DFT results

heavily doped AlAs (F-43m) with 3.12% substitution of As by Se ([Se] = 6.8×10²⁰ cm⁻³) (periodic dopants in charge state q = 0, undoped lattice parameters from r2SCAN, w/o SOC) was studied in LAK on r2SCAN geometries (remark: not checked against measurements), where its dopant scattering potential for electrons (rms matrix element times cell volume, between states 1.11 Å⁻¹ apart and 0.00 eV from the band edge) equals 57 eV Å³.
an added Y atom in a-TaC (inserted into the largest voids, then relaxed, average over sites) was studied in PBEsol on r2SCAN geometries (remark: the same calculation in r2SCAN missed its lab check; a learned potential made the glass; the glass settled further at some sites; other atoms move most in some hops; single hops understate the barrier to diffusion), where its barrier of the easiest single hop equals 2.67 eV.
Within r2SCAN+rVV10, ZrCl4 adsorbed on α-cristobalite SiO2(101) with 4.9 NH2 per nm² (coverage 0.61 per nm², intact) (remark: the surface is metastable, as it has a lower form) is found to have a net Bader charge on the adsorbate of -0.11 e and a vacuum level shift on adsorption of 1.13 eV.
NH4⁺-assisted Si–Ge cleavage by aqueous HF2⁻ in the Si(GeH3)2(OH)-GeH3 model of SiGe (associative route in 1 M pre-associated etchant with 3 extra explicit solvent waters) was studied in LC-ωPBE-D3(BJ)/SMD//B3LYP-D4 (remark: this method missed its lab check; no saddle was found, so a constrained structure stands in for it), where its Gibbs energy of the second transition state relative to the separated reactants (Si-Ge breaks, 25 °C) equals 83.4 kJ/mol.
a free-standing (010) film of 5 cation layers cut from monoclinic (P21/c) HfO2 (bare) was studied in r2SCAN+rVV10 (remark: not checked against measurements), where its surface energy (mean of both faces) equals 1.79 J/m², its energy relative to the bulk monoclinic (P21/c) phase equals 590.5 meV per cation and its magnitude of the difference between its faces' vacuum levels equals 0.00 eV.
Within r2SCAN-D4/SMD//B3LYP-D4, the oxidation of the In–P bond in the InP cluster model In(OH)2(H2O)-PH2 by Br2 in aqueous solution (1 M etchant, +3 explicit H2O, multi-step oxidation) (remark: this method missed its lab check; rough, as its top isn't a saddle; the metal has fewer neighbors than in many solids, so may react far more easily than its film; the metal may hold too few waters; ωB97M-V's barriers on metals are below measured ones) is found to have a Gibbs energy barrier at 25 °C (largest rise from the reactants or any minimum reached first) of 16.2 kJ/mol and a log10 of the Eyring rate per bond in s⁻¹ (25 °C, 1 mol/L of etchant) of 10.0.
Within HSE06, a Tc atom occupying a Ga lattice site in β-Ga2O3 (charge +3, spin 1/2, on the Ga site with 4 O at a mean 1.84 Å, about Cs symmetry, nucleus: Ga with 6 O at 1.87 to 2.18 Å, 3.35 Å from the atom with the most spin) (remark: the isotropic part lacks core polarization) is found to have a principal ⁶⁹Ga hyperfine value (smallest in size) of 7.67 MHz, a principal ⁶⁹Ga hyperfine value (middle in size) of 8.06 MHz and a principal ⁶⁹Ga hyperfine value (largest in size) of 11.7 MHz.
the surface reaction Ir(CH2CHCH2)(CO)3_ads → Ir(CH2CHCH)(CO)3_ads + H_ads on single-crystal Ir(100) was studied in r2SCAN+rVV10//rev-vdW-DF2 (remark: the same calculation in rev-vdW-DF2 missed its lab check; it probably has a faster way to split), where its activation barrier from the adsorbed reactant equals 0.44 eV and its energy of the transition state relative to the gas-phase reactant equals -5.34 eV.